First-principles data

crystal, case, theory, remark, result
F/Si0.5Ge0.5(100)-(2×1) at a coverage of one F on each dimer atom, "etch step (*Ge)(*Si)(*SiF)GeF + HF(g) → (*Ge)(*Si)GeF2 + *SiHF (HF breaking the Ge-Si dimer bond), initial Ge coordination: F 1.75, Si 2.40, Si 2.47, Ge 2.44 Å, 2.47 Å bond broken, cell area 1.22 nm²", HSE06-D3(BJ)//r2SCAN+rVV10, not checked against measurements; one random arrangement of the alloy, ΔE_ads prior to reaction (< 0 when bound) -0.47 eV; energy change on forming the product from the separated reactants -0.63 eV
fluorinated α-Al2O3(0001) with 10.2 F/nm², "ligand transfer F* + CCl4 → Cl* + CFCl3, which hands Cl to a top Al atom (originally bonded to 2 O and 2 F), lateral cell area of 1.37 nm²", rev-vdW-DF2//r2SCAN+rVV10, not checked against measurements; the starting site has a lower form, "ΔE_ads before reaction (negative if bound) -0.28 eV; net reaction energy including product desorption, relative to the separated reactants 0.04 eV; final-state energy before desorption, relative to the separated reactants -0.20 eV; desorption energy (E_des) of the gas-phase product 0.24 eV"
SiO2(0001) (α-quartz) bearing 9.7 F nm⁻², "etch step (*O)2SiF2 + CF3(g) → (*O)SiF2(CF3) + *O• (CF3• breaking the Si-O back bond, from the Si side), lateral cell area of 1.44 nm²", r2SCAN+rVV10, not checked against measurements, ΔE_ads before reaction (negative if bound) -0.21 eV; energy of the product relative to the separated reactants 2.43 eV
"NH2/NH-terminated β-Si3N4(10-10) (4.5 NH2/nm², 4.5 NH/nm²)", "etch step (*N)SiF3 + HF(g) → *NH + SiF4(g) (HF breaking the last Si-N back bond, with a neighbouring group of the surface as the proton's relay; once the site has reacted with 2 HF; the site also has a dative bond to *NH2), periodic slab with a lateral area of 1.32 nm²", HSE06-D3(BJ)//r2SCAN+rVV10, not checked against measurements, ΔE_ads prior to reaction (< 0 when bound) -0.77 eV; energy of the separated products relative to the separated reactants -0.24 eV; adsorbed product complex energy with respect to the isolated reactants -0.67 eV; desorption energy of the gas-phase product 0.43 eV
"Ge(111), with one H on each top Ge atom", "reaction Ge-H* + ZnEt2 → Ge-ZnEt* + C2H6 (ligand exchange on a hydrogen-ended surface), 1.25 nm² slab cell", rev-vdW-DF2//r2SCAN+rVV10, not checked against measurements, "adsorption energy of the reactant before it reacts (negative values mean binding) -0.36 eV; overall reaction energy, from separated reactants to separated products -1.24 eV; product-complex energy relative to the separated reactants (products adsorbed, not yet desorbed) -1.40 eV; E_des of the gaseous product 0.16 eV"
clean InAs(001)-β2(2×4), "reaction H2S(g) → SH* + H* (dissociative adsorption) at the two atoms of one dimer (bare As and bare As), topmost dimer, cell area 2.96 nm²", r2SCAN+rVV10, not checked against measurements, adsorption energy of the reactant before it reacts (negative values mean binding) -0.69 eV; E(product) − E(separated reactants) 0.13 eV
"(001) surface of monoclinic HfO2, hydroxylated with 7.6 bridging OH per nm²", "reaction O-TaCl4* + H2O → O-TaCl3(OH)* + HCl (co-reactant's ligand exchange; following O-H* + TaCl5 → O-TaCl4* + HCl; the grafted Ta is bonded to two O of the surface), periodic cell with a 1.06 nm² cross section", RPBE//r2SCAN+rVV10, not checked against measurements, ΔE_ads of the pre-reaction complex (negative when bound) -0.51 eV; energy of the separated products relative to the separated reactants for the best site identified -0.30 eV
clean GaP(110) surface, "reaction GeH4(g) → GeH3* + H* (dissociative adsorption; GeH3 goes to the Ga atom and H to the P atom) at two bonded surface atoms (bare Ga and bare P), periodic cell with a 1.25 nm² cross section", RPBE//r2SCAN+rVV10, not checked against measurements, "ΔE_ads of the pre-reaction complex (negative when bound) 0.10 eV; E(product) − E(separated reactants) 0.42 eV; reaction energy from the separated reactants to the product, at the best site found -0.19 eV"
bare zinc-blende ZnS(110), "etch step Cl2(g) → Cl (on 1 S) + Cl (on 1 Zn) (Cl2 breaking its Cl-Cl bond), 1.22 nm² cell", rev-vdW-DF2//r2SCAN+rVV10, not checked against measurements, ΔE_ads before reaction (negative if bound) -0.41 eV; energy of the product relative to the separated reactants -0.88 eV
2×2-reconstructed GaN(0001) surface with N adatoms and H coverage, "reaction Zn(C2H5)2(g) + H* → ZnC2H5* + C2H6(g) (exchange with a surface group; the molecule's C atom bonds to the surface group's H atom, and the rest of the molecule stays on the surface) at a surface N adatom, 1.05 nm² slab cell", r2SCAN+rVV10, not checked against measurements, "adsorption energy of the reactant before it reacts (negative values mean binding) -0.72 eV; overall reaction energy, from separated reactants to separated products -0.95 eV; product-complex energy relative to the separated reactants (products adsorbed, not yet desorbed) -1.26 eV; E_des of the gaseous product 0.31 eV"
"Si(111), with one Cl on each top Si atom", "etch step (*Si)3SiCl + H2O(g) → (*Si)2SiCl(OH) + *SiH (H2O breaking the Si-Si back bond), 1.15 nm² cell", HSE06-D3(BJ)//r2SCAN+rVV10, not checked against measurements, ΔE_ads prior to reaction (< 0 when bound) -0.11 eV; energy change on forming the product from the separated reactants 0.56 eV
bare GaAs(110), "etch step *GaBr + HBr(g) → *GaBr-Br + H (on 1 As), where Br is shared with Ga (HBr splitting its H-Br bond; once the site has reacted with 1 HBr), 1.35 nm² cell", RPBE//r2SCAN+rVV10, not checked against measurements, ΔE_ads prior to reaction (< 0 when bound) -0.15 eV; energy change on forming the product from the separated reactants -0.19 eV
fluorinated (-111) surface of monoclinic ZrO2 with 18.0 F atoms per nm², "ligand transfer F* + BBr3 → Br* + BFBr2, which hands Br to a top Zr atom (originally bonded to 5 F and 3 O), lateral cell area of 1.33 nm²", HSE06-D3(BJ)//r2SCAN+rVV10, "not checked against measurements; the starting site has a lower form; the surface is metastable, as it has a lower form", "ΔE_ads before reaction (negative if bound) -0.63 eV; net reaction energy including product desorption, relative to the separated reactants -0.36 eV; final-state energy before desorption, relative to the separated reactants -0.25 eV"
bare rutile TiO2(110), "reaction H2O → OH* + H* (dissociative adsorption), 1.15 nm² cell", ωB97M-V//r2SCAN+rVV10, not checked against measurements; sensitive to the slab's thickness, adsorption energy of the reactant before it reacts (negative values mean binding) -1.10 eV; E(product) − E(separated reactants) -1.32 eV
F-terminated diamond(111) with a single F on every uppermost C atom, "etch step (*C)3CF + HF(g) → (*C)2CF2 + *CH (HF breaking the C-C back bond), periodic slab with a lateral area of 0.88 nm²", HSE06-D3(BJ)//r2SCAN+rVV10 with a CCSD(T) cluster correction, not checked against measurements, ΔE_ads prior to reaction (< 0 when bound) -0.06 eV; energy change on forming the product from the separated reactants 8.27 eV